Compound  Case  Method  Remark  Result
EI fragmentation pathway LuO + e⁻ → Lu⁺ + O + 2e⁻ (gas phase)  -  PBE0-D3(BJ)//ωB97X-D3(BJ)  not checked against measurements  thermochemical threshold Eth(0 K) 12.26 eV
the gas-phase ion-pair formation e⁻ + CF2=C=CF2 → C3F3⁺ + F⁻ + e⁻  parent molecule: tetrafluoroallene  r2SCAN-D4//ωB97X-D3(BJ)  not checked against measurements  thermochemical threshold Eth(0 K) 9.84 eV
gas-phase ligand exchange between Si(CH₃)₄ and Si₂H₆ to form SiH(CH₃)₃ and CH₃SiH₂SiH₃  -  r2SCAN-D4//ωB97X-D3(BJ)  not checked against measurements  activation enthalpy at 298 K relative to the separated reactants on the singlet surface 283.3 kJ/mol
a shorted capacitor of polar (Pca21) Hf0.5Zr0.5O2 (001) between C-ended TiC(111) electrodes  8 cation planes thick, ordered alloy, rock-salt TiC strained to fit the film, single domain, polarization counted from cubic fluorite  r2SCAN+rVV10  the same calculation in HSE06 missed its lab check; an electrode reconstructed; an interface reacted  n-type SBH (polarization away from the interface) 1.99 eV; EC − EF at the interface that the polarisation points towards 2.20 eV; hole barrier Φh at the interface with negative bound polarization charge 2.67 eV; Schottky barrier for holes ΦBp (P toward the contact) 2.46 eV
amorphous oxide with a metal composition of In:Ga:Zn = 2:1:1  O atom (bonded to 2 In, 1 Ga and 1 Zn; 2.63 Å from the defect) at an O vacancy (charge 0; the missing O was bonded to 2 In and 2 Zn; nearest metals Zn at 1.6 Å, Zn at 1.9 Å, In at 2.1 Å, In at 2.5 Å and Ga at 3.4 Å)  r2SCAN  not checked against measurements; a learned potential made the glass; with the core hole its sign may differ  O 1s binding energy shift in the initial-state approximation, relative to the O mean in the pristine film 0.44 eV; ΔEB(O 1s, initial state) with respect to the same site in the defect-free cell 0.18 eV
isolated neutral Cl–W atom pair  lowest-energy state found, with respect to the isolated atoms  scalar-relativistic MP2  not checked against measurements  pair potential V(r) at r = 0.9 Å 207.3 eV
dissociation of adsorbed CHC into adsorbed C2 and H on Ir(211)  -  harmonic transition-state theory on r2SCAN+rVV10//rev-vdW-DF2  the same calculation in rev-vdW-DF2 missed its lab check on barriers  log10(k1/s⁻¹), forward step, T = 200 °C 3.3; log10(k1/s⁻¹), forward step, T = 300 °C 5.1; log10(k1/s⁻¹), forward step, T = 400 °C 6.3; log10 of the reverse rate coefficient in s⁻¹ per surface site at 300 °C, for unit coverages of the reacting species 4.7
atomic Br adsorbed on Mo/N-terminated β-Mo2N(001)  -  RPBE//rev-vdW-DF2  the same calculation in rev-vdW-DF2 missed its lab check on binding energies  Gibbs free energy change on adsorption (harmonic) at 200 °C and 10 Pa -2.33 eV; Gibbs free energy change on adsorption (harmonic) at 300 °C and 10 Pa -2.13 eV; Gibbs free energy change on adsorption (harmonic) at 400 °C and 10 Pa -1.93 eV